Calculated properties

GGA-PBE gives GaTaO₄ in Cmc2₁, No. 36 (under biaxial strain of -2% in the (010) plane) a longest center-to-vertex distance in the Ga coordination polyhedron of 2.100 Å and a (010) out-of-plane strain of 1.950 %.

Measurements on In2Bi (P63/mmc) find a = 5.496, c = 6.579 Å (C7). GGA-PBEsol gives In₂Bi in P6₃/mmc, No. 194 a lattice parameter a of 5.403 Å, a unit-cell parameter c of 6.606 Å, a ρ of 8.722 g/cm³ and an average nearest-neighbor distance of 3.181 Å.

GGA-PBEsol gives PtNiGeSi in Pmc2₁, No. 26 (+1% axial strain in the [001] direction) a lattice parameter a of 3.494 Å, a b-axis lattice constant of 5.891 Å, a unit-cell parameter c of 5.470 Å, a ρ of 10.46 g/cm³, an average nearest-neighbor distance of 2.342 Å and a shortest center-to-vertex distance in the Pt coordination polyhedron of 2.360 Å.

GLLB-SC gives WMoS2Se2 in P3m1 (-1.2% biaxial strain in the (0001) plane) (remark: doubtful: the gap is so narrow that the bands may be inverted) a mh* (harmonic average over directions) of 0.783 m0.

GGA-PBEsol predicts that Zr₅CN₄ in C2/m, No. 12 (under biaxial strain of +0.8% in the (100) plane) has a volume of 12.1 A^3/atom.

GGA-PBEsol gives YLaCl₆ in P6̄, No. 174 (under biaxial strain of +2% in the (0001) plane) a theoretical band gap of 3.92 eV.

PBE+D3(BJ) predicts that ordered ZrS₁.₈Se₀.₂ in P3m1, No. 156 has a formation enthalpy of -1.63 eV per atom.

GGA-PBE gives InAlAsBi in P3m1, No. 156 a volume of 31.3 A^3/atom.

LDA gives AgInTcCl6 in R3 a volume of 21.7 A^3/atom.

GGA-PBEsol predicts that ordered NaCl₀.₈Br₀.₂ in R3̄m, No. 166 has an average electron effective mass of 0.37 m0.

GFN1-xTB (tight binding) gives Al₄P₂AsSb in Cm, No. 8 a volume of 22.1 A^3/atom.

GGA-PBEsol predicts that TaSbO₅ in I4mm, No. 107 has an average electron effective mass of 0.98 m0.

LDA gives SnCdSeTe in P4/nmm, No. 129 an incompressibility of 60 GPa.

r²SCAN gives Li₆S₂ClI in P4/mmm, No. 123 (remark: doubtful: it includes the strain energy of another functional's geometry) a formation enthalpy of -1.50 eV per atom.

LDA gives BaCaSn₂O₆ in P4/mmm, No. 123 (under biaxial strain of -0.8% in the (001) plane) a strain energy Es of 2.251 meV/atom and a mean in-plane normal stress in the tension-positive convention of -3.123 GPa.

rev-vdW-DF2 predicts that 1T-PtSe2 in P-3m1 (-2% biaxial strain in the (0001) plane) (remark: without LO-TO splitting) has a highest-frequency Γ mode without LO–TO splitting of 220 1/cm.

SevenNet-l3i5 (machine-learned potential) predicts that Li₂WO₄ in Fd3̄m, No. 227 (under biaxial strain of -2.4% in the (001) plane) has a strain energy Es of 4.154 meV/atom and a mean in-plane normal stress in the tension-positive convention of -2.530 GPa.

GGA-PBE predicts that CsKSnCl₆ in F4̄3m, No. 216 (-0.8% axial strain in the [001] direction) (remark: doubtful) has a mh* (harmonic average over directions) of 1.899 m0.

rVV10 predicts that SnGeS4 in P-3m1 has a volume of 22.0 A^3/atom.

PET-OMat-S (machine-learned potential) gives B32 NaTl a lowest zone-center optical phonon frequency (negative if imaginary) of 57.56 1/cm.

GGA-PBEsol predicts that ScVSi2 in Pmc21 (+1.5% uniaxial strain along [001]) has a volume of 15.1 A^3/atom.

LDA predicts that CuPt-ordered In₀.₅Ga₀.₅Sb has a formation enthalpy of -0.10 eV per atom.

r²SCAN predicts that Ge7C in Pmn21 has an incompressibility of 82 GPa.

PBE+D3(BJ) predicts that SbBiCl₄I₄ in Pmmm, No. 47 (in the SbNbCl₄I₄ lattice) has a mean density of states in a window of roughly ±0.2 eV centred on EF of 0.466 states/eV per atom.

LDA gives Cr2As in P4/nmm (-1% biaxial strain in the (001) plane) a theoretical band gap of 0.00 eV.

GGA-PBE gives Li3La in P4/mmm a mean density of states in a window of roughly ±0.2 eV centred on EF of 1.596 states/eV per atom, a mean Fermi velocity ⟨vF⟩ of 1.779 10⁵ m/s and an E − E(Fm3̄m) of 78.65 meV/atom.

GGA-PBEsol gives ScAl3O6 in R-3 a ρ of 3.961 g/cm³, an average nearest-neighbor distance of 1.890 Å, a lattice parameter a of 4.916 Å and a unit-cell parameter c of 26.67 Å.

GGA-PBEsol gives Tl₂ZnHgBr₆ in P4/mmm, No. 123 (pressure: 4.5 GPa) a volume of 27.1 A^3/atom.

GGA-PBEsol gives VIr₂TaO₈ in Cmm2, No. 35 a formation enthalpy of -1.82 eV per atom.

HSE03 gives YScAl2N4 in Pmm2 a theoretical lowest direct bandgap of 1.827 eV.

PW91 predicts that V₆AsN₂ in P312, No. 149 has a formation enthalpy of -0.52 eV per atom.

rev-vdW-DF2 predicts that MgGe₂SnTe₅ in P3m1, No. 156 has a lattice parameter a of 4.258 Å, a unit-cell parameter c of 16.32 Å, a ρ of 6.002 g/cm³, an average nearest-neighbor distance of 2.935 Å, a shortest center-to-vertex distance in the Te coordination polyhedron of 2.834 Å and a longest center-to-vertex distance in the Te coordination polyhedron of 3.254 Å.